Computed values

| Crystal | Symmetry | Theory | Result |
|---|---|---|---|
| Tl2AgTaS4 | P21/c | r2SCAN+rVV10 | effective mass of electrons at an angle of 2° to the crystallographic c axis 0.65 m_e; electron effective mass along the b axis 1.8 m_e; effective electron mass at 2° to the a* axis 19 m_e |
| SrSi(BO3)2 | R-3 | r2SCAN | electron effective mass in the ab plane 1.5 m_e; electron effective mass m_e* along the c direction 3.3 m_e |
| Rb2Ag2ZrSe3S | P1 | r2SCAN+rVV10 | electron mass 17° off the ab-plane normal 0.37 m_e; electron effective mass m_e* (19° off the b-axis) 0.40 m_e; effective electron mass at 8° to the a* axis 0.53 m_e |
| C16H18CuO10 | #2 | r2SCAN+rVV10 | electron effective mass m_e* (15° off the b-axis) 30 m_e |
| Zn2(BO3)Cl | #167 | r2SCAN | electron effective mass in the ab plane 0.51 m_e; electron effective mass m_e* along the c direction 0.47 m_e |
| Rb4Ce3ScS8 | R-3m | r2SCAN+rVV10 | electron effective mass in the ab plane 0.77 m_e; electron effective mass m_e* along the c direction 1.1 m_e |
| Na3LiH4 | #65 | r2SCAN | m_e* along a 0.41 m_e; electron effective mass along the b axis 0.76 m_e; electron effective mass m_e* along the c direction 1.1 m_e |
| CuUI6 | C2 | r2SCAN+rVV10 | effective mass of electrons at an angle of 3° to the crystallographic c axis 4.8 m_e; effective electron mass at 3° to the a* axis 10 m_e |
| Y3Mg2VS8 | #166 | r2SCAN | electron effective mass in the ab plane 3.9 m_e; electron effective mass m_e* along the c direction 2.4 m_e |
| CH6ClNO | #57 | r2SCAN+rVV10 | electron effective mass m_e* along the c direction 0.57 m_e; electron effective mass along the b axis 0.68 m_e; m_e* along a 1.2 m_e |
| PtSe2 | R-3m | r2SCAN+rVV10 | electron effective mass in the ab plane 0.39 m_e; electron effective mass m_e* along the c direction 0.44 m_e |
| SrCoAsO6 | #149 | r2SCAN+U | electron effective mass in the ab plane 5.0 m_e; electron effective mass m_e* along the c direction 6.9 m_e |
| Y4AlSbS9 | #41 | r2SCAN | electron effective mass along the b axis 1.5 m_e; electron effective mass m_e* along the c direction 2.8 m_e; m_e* along a 8.3 m_e |
| CsAgHgSe2 | #67 | r2SCAN+rVV10 | electron effective mass along the b axis 0.18 m_e; m_e* along a 0.35 m_e; electron effective mass m_e* along the c direction 0.39 m_e |
| SiOCl2 | #2 | r2SCAN+rVV10 | effective electron mass at 15° to the a* axis 0.46 m_e; electron effective mass m_e* (16° off the b-axis) 0.59 m_e; electron mass 11° off the ab-plane normal 0.64 m_e |
| Cs2K4Be2O5 | #12 | r2SCAN | effective electron mass at 18° to the a* axis 0.41 m_e; conduction-band effective mass normal to that direction 0.46 m_e |